OH-terminated monoclinic HfO2(001) (7.6 bridging OH nm⁻²), band of the umbrella of CH3 bonded to Si (3 modes per cell) at the reacting site after the step O-H* + SiMe3(NMe2) → O-SiMe3* + HNMe2, 1.1 nm² supercell
functional: GGA-PBEsol
remark: not checked against measurements; the product may have lower forms
absolute IR intensity A per cell (E-field perpendicular to the surface): 21 km/mol

hydroxylated α-Al2O3(0001) surface with 15.3 bridging OH groups per nm², band of the bend of OH bonded to two Al (the 2nd highest in wavenumber of 3 such; 2 modes per cell) at the reacting site before the step O-H* + SiMe2(NMe2)2 → O-SiMe2(NMe2)* + HNMe2, 1.4 nm² supercell
functional: GGA-PBEsol
remark: not checked against measurements; less sure, as it couples to atoms that were held
absolute IR intensity A per cell (E-field perpendicular to the surface): 5.7 km/mol

amorphous SiO2 surface model (OH coverage = 4.1 nm⁻²), band of the O-H stretch of weakly hydrogen-bonded OH bonded to Si (the lower in wavenumber of 2 such; one mode per cell) at the reacting site before the step O-H* + O-MoCl4* → (O)2MoCl3* + HCl (earlier: MoCl5 binds at O-H and loses Cl as HCl), 1.5 nm² supercell
functional: rev-vdW-DF2
remark: not checked against measurements; one small patch, and a learned potential made the glass
absolute IR intensity A per cell (E-field perpendicular to the surface): 130 km/mol

clean Si(001)-2×1, band of the antisymmetric Ge-H stretch of GeH2 bonded to Ge and Si (one mode per cell) at the reacting site after the step Ge2H6(g) → Ge2H5* + H* (at neighbouring atoms of two dimers in one row (bare Si and bare Si)), 2.4 nm² cell
functional: GGA-PBEsol
remark: not checked against measurements; the product may have lower forms; rough, from few k-points
integrated IR absorption intensity per cell, summed over both in-plane polarisations: 74 km/mol

bare Ru(0001), band of the C-C stretch of CH bonded to two C and Ru (mixed with the bend of CH bonded to two C and Ru; the 4th highest in wavenumber of 4 such; one mode per cell) at the reacting site after the step aniline → NHPh* + H* (aniline dissociates at a bond to H), 1.0 nm² cell
functional: r2SCAN+rVV10
remark: not checked against measurements; the product may have lower forms
absolute IR intensity A per cell (E-field perpendicular to the surface): 1.3 km/mol

amorphous Ta2O5 surface model (OH coverage = 4.7 nm⁻²), band of the bend of OH bonded to two Ta (the higher in wavenumber of 2 such; one mode per cell), 1.3 nm² supercell
functional: GGA-PBEsol
remark: not checked against measurements; one small patch, and a learned potential made the glass; rough, from few k-points
integrated IR absorption intensity per cell, summed over both in-plane polarisations: 330 km/mol

OH/H-terminated Ge(100)-(2×1) (one of each per dimer, all OH on the same side of the dimer row), band of the antisymmetric C-H stretch of CH3 bonded to Si (6 modes per cell) at the reacting site after the step O-H* + SiMe3(NMe2) → O-SiMe3* + HNMe2, 1.3 nm² supercell
functional: GGA-PBEsol
remark: not checked against measurements; the product may have lower forms
absolute IR intensity A per cell (E-field perpendicular to the surface): 7.5 km/mol

β-Si3N4(0001) (NH2: 6.0 nm⁻², NH: 6.0 nm⁻²), band of the antisymmetric Si-C stretch of CH3 bonded to Si (mixed with the rock of CH3 bonded to Si; one mode per cell) at the reacting site after the step N-H* + SiMe3Cl → N-SiMe3* + HCl, 1.5 nm² supercell
functional: GGA-PBEsol
remark: not checked against measurements; the product may have lower forms; rough, from few k-points
integrated IR absorption intensity per cell, summed over both in-plane polarisations: 1.9 km/mol

hydroxylated MgO(111), with 13.1 bridging OH per nm², band of the antisymmetric Si-C stretch of CH3 bonded to Si (mixed with the rock of CH3 bonded to Si; one mode per cell) at the reacting site after the step O-H* + SiMe3(NMe2) → O-SiMe3* + HNMe2, 0.9 nm² supercell
functional: r2SCAN+rVV10
remark: not checked against measurements; the product may have lower forms
absolute IR intensity A per cell (E-field perpendicular to the surface): 0.0 km/mol

hydroxylated w-ZnO(0001) with a bridging OH density of 5.6 nm⁻², band of the skeletal bend at Mo bonded to Cl and four O (mixed with the Zn-O stretch of O bonded to Mo and Zn; the higher in wavenumber of 2 such; one mode per cell) at the reacting site after the step O-H* + MoO2Cl2 → O-MoO2Cl* + HCl, 1.1 nm² supercell
functional: GGA-PBEsol
remark: not checked against measurements; the slab has an unscreened polarization field; the product may have lower forms; rough, from few k-points
integrated IR absorption intensity per cell, summed over both in-plane polarisations: 27 km/mol

bare Mo(110), band of the antisymmetric Mo-N stretch of NH2 bonded to two Mo (one mode per cell) at the reacting site after the step NH3 → NH2* + H* (NH3 dissociates at a bond to H), 1.1 nm² cell
functional: r2SCAN+rVV10
remark: not checked against measurements; the product may have lower forms
absolute IR intensity A per cell (E-field perpendicular to the surface): 0.0 km/mol

otherwise H-covered 4H-SiC(000-1) with bilayer steps, band of the C-H stretch of CH bonded to three Si (one mode per cell) at the reacting site after the step SiH4(g) → SiH3* + H* (at an atom of a step's edge and the lower terrace's nearest (bare Si and bare C); with very narrow terraces), 2.6 nm² supercell
functional: GGA-PBEsol
remark: not checked against measurements; the product may have lower forms; rough, from few k-points
integrated IR absorption intensity per cell, summed over both in-plane polarisations: 5.9 km/mol